Computed values

trigonal ZrCo₂P₂ (space group P3̄m1); HSE06 hybrid DFT; minimum optical phonon frequency ω_min at the Γ point (imaginary modes negative) 182.1 cm⁻¹
tetragonal TaNi (space group P4/mmm); PET-OMat-S (machine-learned potential); minimum optical phonon frequency ω_min at the Γ point (imaginary modes negative) 161.0 cm⁻¹
orthorhombic indium titanate (space group Cmcm); r2SCAN meta-GGA; minimum optical phonon frequency ω_min at the Γ point (imaginary modes negative) 90.04 cm⁻¹; orientation-averaged phonon thermal conductivity at 300 K 5.412 W m⁻¹ K⁻¹; mean κ_lat of the monoisotopic crystal at T = 300 K 5.416 W m⁻¹ K⁻¹
tetragonal MoPt₆Zn (space group P4/mmm); DFT (PBEsol); minimum optical phonon frequency ω_min at the Γ point (imaginary modes negative) 92.01 cm⁻¹